Simulation summary

BaLaCuSe3 (Pnma), Sr substituting for La, 1 in 8 by AM05 => calculated largest Eg near the Fermi energy 1.238 eV, calculated gap between the highest occupied and lowest unoccupied levels 0.000 eV
monoclinic Ti6CN3 (P21/m), (001) surface plane, thickness t = 8.3 Å by SCAN+rVV10 => near-Fermi-level density of states (DOS, window half-width ≈ 0.2 eV) 0.608 states/eV per atom
rhombohedral LaAlS3 (R-3c) by DFT (r2SCAN) (remark: doubtful: the cell is unstable against strain in DFT) => K0 88 GPa
triclinic Sn5TeSe5 (P-1) by DFT (r2SCAN) => near-Fermi-level density of states (DOS, window half-width ≈ 0.4 eV) 0.397 states/eV per atom
rhombohedral In4Ga3P2As5 (R3m), neutral In vacancy (site 3 of 4), 42 atoms per supercell, pure elements as reference by r²SCAN+D4 (remark: doubtful: it includes the strain energy of another functional's geometry) => E_f 3.4 eV
tetragonal WPt9In2 (P4/mmm), Al at the Pt position (site 3 of 4), 1-in-18 replacement by r²SCAN+rVV10 => near-Fermi-level density of states (DOS, window half-width ≈ 0.4 eV) 0.509 states/eV per atom
orthorhombic CuAsTe3 (Cmc21), (010) surface plane, thickness t = 9.3 Å by optPBE-vdW (remark: doubtful: it includes the strain energy of another functional's geometry) => surface energy per unit area 0.3 J m⁻²
tetragonal Mn4FeCo3Al4 (I4mm) by MACE-MPA-0 (machine-learned potential) => V/N 12 Å^3/atom
monoclinic Ca2Pd2Au3 (C2/m), (001) surface plane, thickness t = 12.8 Å by DFT (r2SCAN) => near-Fermi-level density of states (DOS, window half-width ≈ 0.2 eV) 0.343 states/eV per atom
monoclinic Cd4Zn2Se5Te (Cm), neutral Zn vacancy (next to 2 Se and 2 Te), supercell of 36 atoms by DFT (PBEsol) (remark: doubtful) => net spin magnetisation per cell 0.398 μ_B, highest spin moment of any atom 0.055 μ_B
Sc8Te5S3Se2 (P1) by DFT (r2SCAN) => ΔHf -1.7 eV atom⁻¹
hexagonal ScZrSnC (P-6m2), (11-20) surface plane, thickness t = 6.7 Å by DFT (PBEsol) => near-Fermi-level density of states (DOS, window half-width ≈ 0.2 eV) 0.651 states/eV per atom